Simulation summary

orthorhombic tungsten diphosphide, (010) surface plane, 22.4 Å thick layer by GGA-PBE -> surface energy 1.41 J/m2
hcp titanium, (11-20) surface plane, 8.7 Å thick layer by GGA-PBE (remark: doubtful: it includes the strain energy of another functional's geometry) -> surface energy 1.86 J/m2; vs measured: Ti (P63/mmc): mean surface energy = 1.7 J/m²
monoclinic AgAl3 (C2/m), (010) surface plane, 7.4 Å thick layer by PW91 (remark: doubtful: it includes the strain energy of another functional's geometry) -> surface energy 0.79 J/m2
tetragonal strontium lanthanum gallate (I4mm), (100) surface plane, 9.6 Å thick layer by GGA-PBE (remark: doubtful: it includes the strain energy of another functional's geometry) -> surface energy 1.06 J/m2